Simulation summary

According to HSE06, Sn2V5Hf (P-4m2) has a DOS near EF (about ±0.2 eV) of 0.783 states/eV per atom. At the optB88-vdW level, WVNbTi (F-43m) shows a DOS near EF (about ±0.2 eV) of 1.700 states/eV per atom and a Fermi velocity averaged over the Fermi surface of 3.775 10⁵ m/s. According to HISS, Al4Cu2NiRu (Pmmm) has a DOS near EF (about ±0.2 eV) of 0.211 states/eV per atom. According to vdW-DF-cx, NbTaC (P31m) has a DOS near EF (about ±0.2 eV) of 0.392 states/eV per atom. At the rMS-RPBEl level, InTi2C MAX phase (+3.6% biaxial strain in the (10-10) plane, other dimensions held) shows a DOS near EF (about ±0.2 eV) of 0.317 states/eV per atom. According to r²SCAN, ScW2B4 (Immm) has a DOS near EF (about ±0.2 eV) of 0.177 states/eV per atom. According to WC, GaV2C (R3m) has a DOS near EF (about ±0.2 eV) of 0.534 states/eV per atom and a Fermi velocity averaged over the Fermi surface of 3.198 10⁵ m/s. According to PBEsol, Pb2Cd3ZnSr2Si2 (C2) has a DOS near EF (about ±0.2 eV) of 0.377 states/eV per atom.